First-principles data

When Ru₄Ir₅ in I4/mmm is calculated with SevenNet-l3i5 (machine-learned potential), the K0 is 349 GPa.
When C54H58Ge2 in P-1 is calculated with PET-OMAD-S+D3(BJ) (machine-learned potential) (remark: doubtful: the cell is unstable against strain in DFT), the K0 is 10 GPa.
We ran SevenNet-l3i5 (machine-learned potential) on BaNiSn₂ in Cmcm and found that its K0 is 48 GPa.
We ran PET-MAD-S 1.6 (machine-learned potential) on Zr₃VAu₂ in Cm (remark: doubtful: it relaxed to a cell whose proportions differ from the given one's by over 8%) and found that its K0 is 114 GPa.
When zirconium(IV) selenide in R3̄m is calculated with LDA, the K0 is 37 GPa.
We ran MACE-MPA-0 (machine-learned potential) on ZrCu₄Cd in F4̄3m and found that its K0 is 125 GPa.
We ran HSE06 on ScSb2 in P4/nmm and found that its K0 is 73 GPa.
When Ba₂SnOS₃ in Immm is calculated with PBEsol, the K0 is 64 GPa.
When Nb₅CoSi₂ in P4̄m2 is calculated with r2SCAN, the K0 is 195 GPa.
We ran EAM (force field) on Co₃AgAu₃ in I4mm and found that its K0 is 160 GPa.
We ran MACE-MPA-0 (machine-learned potential) on AgPtAu6 in I4/mmm (on the lattice of MgPtAu6) and found that its K0 is 143 GPa.
We ran EAM (force field) on Fe8CoNi in P3m1 and found that its K0 is 115 GPa.